{"formula": "CsLiCl2", "sg": "P4/nmm, tetragonal", "xc": "LDA", "1/α at 30.4 nm (TDDFT) [nm]": 154.5, "1/α at 58.4 nm (TDDFT) [nm]": 11.3, "R(30.4 nm) from TDDFT [%]": 0.30, "R(58.4 nm) from TDDFT [%]": 9.9, "optical penetration depth at 30.4 nm divided by that at 58.4 nm": 13.7}
{"formula": "Ir5PtBe4", "sg": "P4/mmm, tetragonal", "xc": "r2SCAN", "1/α at 30.4 nm (TDDFT) [nm]": 15.8, "1/α at 58.4 nm (TDDFT) [nm]": 4.9, "R(30.4 nm) from TDDFT [%]": 2.02, "R(58.4 nm) from TDDFT [%]": 29.5}
{"formula": "Cs2KAlCl6", "sg": "Fm-3m", "xc": "LDA", "1/α at 30.4 nm (TDDFT) [nm]": 117.8, "1/α at 58.4 nm (TDDFT) [nm]": 12.2, "R(30.4 nm) from TDDFT [%]": 0.45, "R(58.4 nm) from TDDFT [%]": 8.0, "optical penetration depth at 30.4 nm divided by that at 58.4 nm": 9.7}
{"formula": "BaH2", "sg": "P42/mnm, tetragonal", "xc": "LDA", "1/α at 30.4 nm (TDDFT) [nm]": 94.8, "1/α at 58.4 nm (TDDFT) [nm]": 10.8, "R(30.4 nm) from TDDFT [%]": 0.25, "R(58.4 nm) from TDDFT [%]": 4.6, "optical penetration depth at 30.4 nm divided by that at 58.4 nm": 8.8}
{"formula": "hexagonal OsB", "xc": "LDA", "1/α at 30.4 nm (TDDFT) [nm]": 23.1, "1/α at 58.4 nm (TDDFT) [nm]": 4.4, "R(30.4 nm) from TDDFT [%]": 1.79, "R(58.4 nm) from TDDFT [%]": 43.5}
{"formula": "tetragonal SiS2", "sg": "I-42d", "xc": "LDA", "1/α at 30.4 nm (TDDFT) [nm]": 317.6, "1/α at 58.4 nm (TDDFT) [nm]": 19.7, "R(30.4 nm) from TDDFT [%]": 0.24, "R(58.4 nm) from TDDFT [%]": 10.9, "optical penetration depth at 30.4 nm divided by that at 58.4 nm": 16.1}
{"formula": "TlSe-type TlS", "xc": "LDA", "1/α at 30.4 nm (TDDFT) [nm]": 22.1, "1/α at 58.4 nm (TDDFT) [nm]": 18.3, "R(30.4 nm) from TDDFT [%]": 0.39, "R(58.4 nm) from TDDFT [%]": 2.6, "optical penetration depth at 30.4 nm divided by that at 58.4 nm": 1.2}
{"formula": "LiRaCl3", "sg": "Pm-3m", "xc": "LDA", "1/α at 30.4 nm (TDDFT) [nm]": 140.2, "1/α at 58.4 nm (TDDFT) [nm]": 7.6, "R(30.4 nm) from TDDFT [%]": 0.37, "R(58.4 nm) from TDDFT [%]": 18.6, "optical penetration depth at 30.4 nm divided by that at 58.4 nm": 18.4}
{"formula": "Ru3OsB8", "sg": "Pmm2, orthorhombic", "xc": "LDA", "1/α at 30.4 nm (TDDFT) [nm]": 23.6, "1/α at 58.4 nm (TDDFT) [nm]": 5.4, "R(30.4 nm) from TDDFT [%]": 1.44, "R(58.4 nm) from TDDFT [%]": 32.9}
{"formula": "AlB2-type ScB2", "sg": "P6/mmm", "xc": "LDA", "1/α at 30.4 nm (TDDFT) [nm]": 7.3, "1/α at 58.4 nm (TDDFT) [nm]": 14.3, "R(30.4 nm) from TDDFT [%]": 4.9, "R(58.4 nm) from TDDFT [%]": 14.2}
{"formula": "CrBeP4", "sg": "P2/m, monoclinic", "xc": "LDA", "1/α at 30.4 nm (TDDFT) [nm]": 136.2, "1/α at 58.4 nm (TDDFT) [nm]": 18.7, "R(30.4 nm) from TDDFT [%]": 0.28, "R(58.4 nm) from TDDFT [%]": 25.3, "optical penetration depth at 30.4 nm divided by that at 58.4 nm": 7.3}
{"formula": "RuOs3AlSi3", "sg": "R3, rhombohedral", "xc": "r2SCAN", "1/α at 30.4 nm (TDDFT) [nm]": 23.8, "1/α at 58.4 nm (TDDFT) [nm]": 7.3, "R(30.4 nm) from TDDFT [%]": 1.03, "R(58.4 nm) from TDDFT [%]": 36.0}